Calculated properties

Calculations on melt-quenched amorphous Al-Ga-In-O (cation ratio Al:Ga:In = 40:38:22) with r2SCAN+rVV10 (remark: a learned potential made the glass) yield a density of 4.918 g/cm³, a Young's modulus of 128 GPa, a mean coordination of the cations of 4.81, a mean bond length of 1.927 Å and a formation energy of -2.44 eV/atom.